DFT results

When 6-layer WSe2 with AbA BcB CaC AbA CaC AbA stacking (stacking listed bottom to top, anions in uppercase) is calculated with rev-vdW-DF2 with spin-orbit coupling (remark: not checked against measurements), the atom-averaged electrostatic potential of layer 2 minus that of layer 1 (counting from the bottom) is -42.5 mV, the atom-averaged electrostatic potential of layer 3 minus that of layer 2 (counting from the bottom) is -52.9 mV, the atom-averaged electrostatic potential of layer 4 minus that of layer 3 (counting from the bottom) is -50.8 mV, the atom-averaged electrostatic potential of layer 5 minus that of layer 4 (counting from the bottom) is 49.3 mV and the atom-averaged electrostatic potential of layer 6 minus that of layer 5 (counting from the bottom) is -60.0 mV.